First-principles data

rhombohedral gold indium telluride AuInTe₂ in R3m, (112̄0) face, 4.6 Å thick film by DFT-PBE → ionization energy 5.3 eV
AlGaMgO4 in R3m, (11-20) surface, 7.9 Å film by MS2 → ionization energy 5.9 eV
WMoTe4 in Cm, sheet, 3 layers by PBE+D3(BJ) (remark: doubtful) → ionization energy 4.7 eV
tetragonal strontium zirconium tin oxide Sr₂ZrSnO₆ in I4/m, (100) face, 11.6 Å thick film by DFT-PBE → ionization energy 6.0 eV
trigonal Zn₂SeTe in P3m1, (112̄0) face, 8.3 Å thick film by PW91 → ionization energy 5.5 eV
monoclinic tantalum vanadium oxide TaVO₅ in P2₁/m, (010) face, 5.6 Å thick film by DFT (r2SCAN) → ionization energy 7.2 eV
orthorhombic magnesium zinc selenide MgZn₂Se₃ in Imm2, (010) face, 18.3 Å thick film by HSE06@PBE → ionization energy 6.7 eV
rhombohedral indium selenide InSe in R3m, two-dimensional crystal, 1 layer thick by r2SCAN+rVV10 → ionization energy 6.3 eV